## the reaction CH3C(O)CHCHCHCH* → CH3C(O)CHCHCHC* + H* on Ru(0001)
optB88-vdW//rev-vdW-DF2 results
remark: not checked against measurements
reaction energy with each species adsorbed separately: -0.33 eV

## elementary step cyclo[C(CH₂CH₃)CH₂CH₂CH₂CH₂]* → cyclo[C(CH₂CH₃)CH₂CH₂CH₂CH]* + H* on the Rh(111) surface
rev-vdW-DF2 results
remark: not checked against measurements
reaction energy with each species adsorbed separately: -0.52 eV

## Al(CH₃)₂ClF(ads) → Al(CH₃)ClF(ads) + CH₃(ads) on Al₃Ti(110) with Al termination
rev-vdW-DF2 results
remark: this method puts whole depositions too far uphill
reaction energy with each species adsorbed separately: -0.10 eV

## Mo(110) with 3.6 Cl per nm² on its terrace, etch step *MoCl4 + *Cl → MoCl5(g) (the Mo is an adatom, and takes Cl from the terrace), 1.12 nm² cell
RPBE//r2SCAN+rVV10 results
remark: not checked against measurements; a structure isn't fully relaxed; its electronic state is in doubt
ΔEr to the lowest-energy adsorbed product found: 0.89 eV

## surface dissociation step AlCl₂F* + * → AlCl₂* + F* on Al/Ni-terminated NiAl(110)
rev-vdW-DF2 results
remark: this method puts whole depositions too far uphill
reaction energy with each species adsorbed separately: 0.64 eV

## amorphous SiO₂ with 4.1 OH/nm², reaction O-[C3H9Si]* + Mo(NtBu)2(NMe2)2 → O-Mo(NtBu)2(NMe2)* + [C3H9Si]NMe2 (Mo(NtBu)2(NMe2)2 = bis(tert-butylimido)bis(dimethylamido)molybdenum) at a full inhibitor layer of (dimethylamino)trimethylsilane (bound by SiMe3(NMe2) + H* → SiC3H9* + C2H7N; 2.8 per nm²), less one molecule per cell,, 1.45 nm² cell
optB88-vdW//r2SCAN+rVV10 results
remark: not checked against measurements; one patch of a glass that a learned potential made; the slab has a lower form
ΔE, separated reactants → adsorbed products: 0.69 eV
ΔE, separated reactants → separated products: 0.33 eV

## reaction SiN(C(CH3)(NCH(CH3)2))(CH(CH3)2)* → iPr-amd* + Si* on Ni/Si-terminated NiSi(111), iPr-amd: N,N'-diisopropylacetamidinate
rev-vdW-DF2 results
remark: not checked against measurements
reaction energy with each species adsorbed separately: -0.26 eV

## decomposition of surface-bound SiF(CH₃)₃ to surface-bound Si(CH₃)₃ and fluorine adatom on Ir(111)
optB88-vdW//rev-vdW-DF2 results
remark: not checked against measurements
reaction energy with each species adsorbed separately: 0.69 eV